ZrCdLi2F8 [I-4] / HSE06 / theoretical least direct gap 8.28 eV / theoretical band gap with spin-orbit coupling 8.26 eV